Computed values

| formula | symmetry | system | functional | remark | γ_surf [J/m²] |
|---|---|---|---|---|---|
| Hf₄Sb₂AsP | P3̄m1, trigonal | (112̄0) face, 5.7 Å thick layer | GGA-PBEsol | - | 1.67 |
| Ga3AlN2P2 | R3m | (11-20) surface, 7.0 Å film | r²SCAN | - | 0.57 |
| TaAu₅ | Amm2, orthorhombic | (010) face, 7.0 Å thick layer | DFT-LDA | doubtful: it includes the strain energy of another functional's geometry | 2.05 |
| NbPdSi | P6̄2m, hexagonal | (101̄0) face, 3.7 Å thick layer | PET-OMat-S (machine-learned potential) | - | 1.99 |
| CdHg₃Se₂Te₂ | R3m, rhombohedral | (112̄0) face, 6.7 Å thick layer | DFT-LDA | doubtful: it includes the strain energy of another functional's geometry | 0.29 |
| PdAuIn₄ | P4/mmm, tetragonal | (101) face, 3.7 Å thick layer | GGA-PBEsol | - | 0.71 |
| FeCo3 | R-3m | (11-20) surface, 6.2 Å film | HISS | doubtful: it includes the strain energy of another functional's geometry | 1.94 |
| RuSe2 | Pa-3 | (001) surface, 6.0 Å film | GGA-PBEsol | - | 1.15 |
| GaTaO₄ | Pbcn, orthorhombic | (010) face, 11.6 Å thick layer | HSE | - | 1.09 |
| Sc₆Si₂C | Fm3̄m, cubic | (111) face, 20.0 Å thick layer | GGA-PBEsol | - | 1.34 |
| AgIn₅ | Cmmm, orthorhombic | (010) face, 13.1 Å thick layer | GGA-PBEsol | - | 0.43 |
| Pd₄Au₅ | I4/mmm, tetragonal | (110) face, 12.0 Å thick layer | MS0 | doubtful: it includes the strain energy of another functional's geometry | 1.38 |
| Al₅P₂Sb₃ | Imm2, orthorhombic | (100) face, 8.3 Å thick layer | r²SCAN | - | 0.69 |
| RuPt | P4/mmm | (110) surface, 5.7 Å film | PET-OMat-S (machine-learned potential) | - | 2.44 |
| KNaCd₂Sb₂ | P3̄m1, trigonal | (112̄0) face, 7.2 Å thick layer | GGA-PBEsol | - | 0.43 |
| In5P4As | R-3m | (11-20) surface, 7.7 Å film | PET-MAD-S 1.6 (machine-learned potential) | - | 0.67 |
| Ti₃Mo₃Al₂ | R32, rhombohedral | (101̄0) face, 4.1 Å thick layer | r²SCAN | - | 2.20 |
| BaRhPtIn₂ | P4/nmm, tetragonal | (100) face, 4.6 Å thick layer | GGA-PBEsol | - | 0.85 |
| Nb₆VPt | I4/mmm, tetragonal | (100) face, 6.8 Å thick layer | PET-OMAD-S (machine-learned potential) | - | 2.19 |
| K₂SCl₆ | C2/m, monoclinic | (001) face, 11.1 Å thick layer | r2SCAN+D3(BJ) | doubtful: it includes the strain energy of another functional's geometry | 0.17 |
| NaAsS₂ | C2/c, monoclinic | (001) face, 11.0 Å thick layer | rSCAN | doubtful: it includes the strain energy of another functional's geometry | 0.14 |
| LaRhP | I4₁md, tetragonal | (110) face, 7.2 Å thick layer | HSEsol+SOC | doubtful: it includes the strain energy of another functional's geometry | 1.26 |
| Ir₂In₃ | P3̄m1, trigonal | (0001) face, 11.0 Å thick layer | HSE | doubtful: it includes the strain energy of another functional's geometry | 1.12 |
| MgZn₂O₃ | P3̄m1, trigonal | (101̄0) face, 5.2 Å thick layer | r2SCAN+D3(BJ) | - | 2.77 |